DFT results

Ca3SbPO8 (space group #160), lattice fixed to that of Ca3AsPO8 / LAK / mean electron mass: 0.49 m_e
ScGaO3 (space group R32), on the lattice of InGaO3 / DFT (PBE) / mean electron mass: 0.39 m_e
CdMgSn2O6 (space group #146), biaxially strained by +2.4% in the (11-20) plane, cell otherwise fixed / r²SCAN+D3(BJ) / mean electron mass: 0.23 m_e
In3GaSe3S, sheet, -2.4% biaxial strain in its plane / DFT (PBE) / mean electron mass: 0.20 m_e
ZrGe2N4 (space group R3m), -1.5% uniaxial strain along [0001] / DFT (PBEsol) / mean electron mass: 0.17 m_e
MgZnO2 (space group #156), (10-10)-plane biaxial strain: -2% / DFT (PBE) / mean electron mass: 0.25 m_e
Cs2MnSe2 (space group #72), lattice fixed to that of Cs2MnTe2 / DFT (PBEsol) / mean electron mass: 0.22 m_e
Ga3AlO6 (space group #8), -2% axial strain in the [010] direction / DFT (PBEsol) / mean electron mass: 0.28 m_e
BAs (space group #216), lattice fixed to that of BP / DFT (r2SCAN) / mean electron mass: 0.28 m_e
Cs2SiCl2F4 (space group #139), (110)-plane biaxial strain: -0.5% / vdW-DF-C09 / mean electron mass: 0.57 m_e
spinel Y2CdS4 (space group Fd-3m), -3% biaxial strain in the (001) plane / DFT (r2SCAN) / mean electron mass: 0.27 m_e
Ge2SSe (space group #11), ε = +1.5% along [010], all other strain components zero / DFT-LDA (remark: doubtful) / mean electron mass: 0.20 m_e
HgZn3SeTe3 (space group #156), P = 3 GPa / DFT (r2SCAN) / mean electron mass: 0.11 m_e
Na2Zn2CSe (space group #99), +3% axial strain in the [110] direction / DFT (PBEsol) / mean electron mass: 0.11 m_e
MgCd4S5 (space group I-4) / DFT (r2SCAN) / mean electron mass: 0.19 m_e
tetragonal PbTiO3 (space group P4mm) / DFT (PBEsol) (remark: doubtful) / mean electron mass: 0.84 m_e